Simulation summary

Q: What does GW (G0W0@HSE06) give for Zn2STe [P3m1] (uniaxial strain ∥ [11-20]: +1%)?
A: The calculated lowest direct bandgap is 1.717 eV.

Q: What does HSE06 hybrid DFT give for In4GaP4As [I-4m2] (at a pressure of 1 GPa) (remark: without LO-TO splitting)?
A: The top zone-centre optical mode is 352 1/cm.

Q: What does HSE06 hybrid DFT give for Sc4IrZn3 [P4/mmm]?
A: The N(E) within ~0.2 eV of EF is 0.452 states/eV per atom, the arithmetic mean of the Voigt and Reuss shear moduli is 57.46 GPa, the Young's modulus E in the Hill approximation is 144.0 GPa, the C11 is 184.5 GPa, the C12 is 35.80 GPa and the C13 is 72.69 GPa.

Task: estimate the HSE06 hybrid DFT result for SrPbP [P4/nmm].
Answer: mean atomic volume 30 Å³ per atom